{"formula": "BaCu(CO3)F2", "sg": "Pbcm", "xc": "HSE", "size of the largest magnetic moment inside any copper atomic sphere [μB]": 0.78}